Simulation summary

Calculations on a Pt_{Ti} center in rutile titanium dioxide in P4_2/mnm (charge -1, spin 1/2, about D2h symmetry, nucleus: Pt with 6 O at 2.02 to 2.08 Å, part of the defect and with the most spin) with DD-PBE0 on HSE06 geometries (remark: transition-metal guests' couplings missed their lab check; much of the isotropic part may be the PAW potential's error; the orbital term is left out, and may be large) yield an isotropic ¹⁹⁵Pt hyperfine coupling a of -293 MHz.